Calculated properties

free-standing (110) slab of polar orthorhombic (Pca21) ZrO₂ with 4 cation layers, polar axis along c, clean surfaces / HSE06 on r²SCAN+rVV10 geometries (remark: not checked against measurements) / surface formation energy (mean of both faces) 1.45 J m⁻² / relative energy ΔE referenced to monoclinic P21/c bulk 905.4 meV per cation / polymorph energy of the bulk from which the slab was cut, measured from the monoclinic (P21/c) bulk 62.7 meV per cation / absolute electrostatic potential energy difference between the vacuum regions on either side of the slab 0.00 eV
vacuum-separated Hf₀.₅Zr₀.₅O₂ (110) slab containing 6 cation planes and constructed from the tetragonal structure (space group P42/nmc), indexed with a = 3.6 Å, b = 3.6 Å, c = 5.2 Å, alternating Hf/Zr layers, coverage of 2 HF per 26 Å² surface cell on each side / LDA on r²SCAN+rVV10 geometries (remark: not checked against measurements; it may have no barrier to the lower form; only metastable) / surface formation energy (mean of both faces, relative to the crystal and free HF at 0 K) -1.24 J m⁻² / formation energy relative to monoclinic P21/c bulk and gas-phase HF at 0 K -252.4 meV per cation / adsorption energy per HF relative to the bare film (negative if favorable) -2.802 eV
m-HfO₂ (111) slab in vacuum (P21/c, 5 cation layers), bare surfaces / PBEsol on r²SCAN+rVV10 geometries (remark: not checked against measurements) / surface formation energy (mean of both faces) 1.40 J m⁻² / relative energy ΔE referenced to monoclinic P21/c bulk 425.0 meV per cation / absolute electrostatic potential energy difference between the vacuum regions on either side of the slab 0.00 eV